Computed values

1. ScHf (P-6m2): DFT (r2SCAN) ΔEf 0.04 eV/atom
2. monoclinic Na3InBi2 (21-1) (P21/c): r²SCAN+rVV10 surface energy per unit area 0.42 J/m²